| Formula | Space group | Theory | Remark | Result |
|---|---|---|---|---|
| La4Cu | #87 | r2SCAN | - | elastic stiffness C16 4.6 GPa |
| Ca2ZrTiAs4 | #10 | r2SCAN | - | elastic stiffness C44 62.9 GPa; elastic stiffness C55 62.2 GPa; elastic stiffness C66 49.9 GPa; elastic stiffness C15 -20.7 GPa; elastic stiffness C25 20.9 GPa; elastic stiffness C35 0.1 GPa |
| C10H14MnO9 | #2 | r²SCAN+rVV10 | - | elastic stiffness C44 18.4 GPa; elastic stiffness C55 20.5 GPa; elastic stiffness C66 13.8 GPa; elastic stiffness C14 0.0 GPa; elastic stiffness C15 -8.2 GPa; elastic stiffness C16 -3.3 GPa |
| C8H7N3O4 | #2 | r²SCAN+rVV10 | - | elastic stiffness C44 15.3 GPa; elastic stiffness C55 15.2 GPa; elastic stiffness C66 14.4 GPa; elastic stiffness C14 -5.5 GPa; elastic stiffness C15 -1.9 GPa; elastic stiffness C16 -8.1 GPa |
| (NH4)2TiP4O13 | #2 | r²SCAN+rVV10 | - | elastic stiffness C45 -5.7 GPa; elastic stiffness C46 -2.1 GPa; elastic stiffness C56 9.6 GPa |
| NbV4Cr5 | P4/mmm | r2SCAN | - | elastic stiffness C11 275 GPa; elastic stiffness C12 66.6 GPa; elastic stiffness C13 77.3 GPa; elastic stiffness C33 268 GPa; elastic stiffness C44 41.8 GPa; elastic stiffness C66 45.9 GPa |
| Y2PtIn | P4/mmm | r2SCAN | - | elastic stiffness C11 125 GPa; elastic stiffness C12 57.4 GPa; elastic stiffness C13 67.0 GPa; elastic stiffness C33 91.1 GPa; elastic stiffness C44 40.4 GPa; elastic stiffness C66 35.3 GPa |
| Sc2Zr | #12 | r2SCAN | - | elastic stiffness C46 0.1 GPa |
| dehydroxylated pyrophyllite (Al2Si4O11) | #2 | r²SCAN+rVV10 | - | elastic stiffness C45 2.6 GPa; elastic stiffness C46 0.5 GPa; elastic stiffness C56 0.3 GPa |
| Bi2FeO(SeO3)2Cl3 | #11 | r²SCAN+U+rVV10 | - | elastic stiffness C44 24.6 GPa; elastic stiffness C55 26.9 GPa; elastic stiffness C66 21.8 GPa; elastic stiffness C15 -7.5 GPa; elastic stiffness C25 -2.3 GPa; elastic stiffness C35 -5.2 GPa |
| Ba2SrSn2Sb4 | #12 | r²SCAN+rVV10 | - | elastic stiffness C44 9.2 GPa; elastic stiffness C55 17.6 GPa; elastic stiffness C66 16.2 GPa; elastic stiffness C15 3.1 GPa; elastic stiffness C25 1.3 GPa; elastic stiffness C35 2.7 GPa |
| NiRhZnGe | #119 | r2SCAN | elastically unstable | elastic stiffness C11 164 GPa; elastic stiffness C12 220 GPa; elastic stiffness C13 162 GPa; elastic stiffness C33 227 GPa; elastic stiffness C44 67.9 GPa; elastic stiffness C66 104 GPa |
| Ni3Ir2Ga3 | #65 | r2SCAN | - | elastic stiffness C11 309 GPa; elastic stiffness C12 182 GPa; elastic stiffness C13 171 GPa; elastic stiffness C22 308 GPa; elastic stiffness C23 151 GPa; elastic stiffness C33 320 GPa |
| C20H18N4NiO6 | #2 | r²SCAN+rVV10 | - | elastic stiffness C44 11.5 GPa; elastic stiffness C55 10.3 GPa; elastic stiffness C66 17.7 GPa; elastic stiffness C14 0.7 GPa; elastic stiffness C15 5.6 GPa; elastic stiffness C16 2.7 GPa |
| ScTiIrZn | #216 | r2SCAN | - | elastic stiffness C11 201 GPa; elastic stiffness C12 121 GPa; elastic stiffness C44 53.9 GPa |
| AgP15 | #2 | r²SCAN+rVV10 | - | elastic stiffness C44 25.3 GPa; elastic stiffness C55 16.4 GPa; elastic stiffness C66 38.3 GPa; elastic stiffness C14 -2.1 GPa; elastic stiffness C15 -9.1 GPa; elastic stiffness C16 15.6 GPa |